Simulation summary

NiAlTa2 (Pmm2), at 8 GPa
functional: PBE
density of states at the Fermi level: 0.809 states/eV per atom
Fermi-surface average of vF: 2.597 10⁵ m/s

ZrHfN (Cmmm), (100) in-plane biaxial strain of -0.8%
functional: PBE
density of states at the Fermi level: 0.462 states/eV per atom
average in-plane normal stress (+ tensile, − compressive): -3.333 GPa

Pt (Fm-3m)
functional: PBE
density of states at the Fermi level: 1.867 states/eV per atom
Fermi-surface average of vF: 4.310 10⁵ m/s

Mo3W2N5 (P-6m2), uniaxially strained by +0.8% along [0001]
functional: r2SCAN+rVV10
remark: doubtful
density of states at the Fermi level: 0.590 states/eV per atom

Al6TaTi (P4/mmm)
functional: PBEsol
density of states at the Fermi level: 0.264 states/eV per atom

Ni3Co3Fe2 (Pmmm)
functional: r2SCAN
density of states at the Fermi level: 0.658 states/eV per atom
spin polarization P close to the Fermi level: -62.42 %
largest local spin magnetic moment μ_spin: 3.005 μ_B

W (Fm-3m)
functional: PBE
density of states at the Fermi level: 1.363 states/eV per atom

WC-type NbN (P-6m2)
functional: LDA
density of states at the Fermi level: 0.115 states/eV per atom